1. Pd4Ge(100) in Cmmm, 4.0 Å thick layer: DFT (r2SCAN) surface energy γ 1.38 J/m²
2. Ti6CoS2(10-10) in P-62m, 17.3 Å thick layer: MACE-MPA-0 (machine-learned potential) surface energy γ 1.27 J/m²